Calculations on a Zn atom (bonded to 4 O; 3.48 Å from the defect) at an O vacancy (charge +2; the missing O was bonded to 1 Ga and 2 Zn; nearest metals Zn at 2.3 Å, Zn at 3.0 Å, Ga at 3.4 Å, Zn at 3.5 Å and Ga at 3.6 Å) in amorphous-phase InGaZnO4 with HSE06 on r2SCAN geometries (remark: such values missed their lab check; a learned potential made the glass; includes a lasting rearrangement of the glass) yield a ⁶⁷Zn C_Q of 23.3 MHz.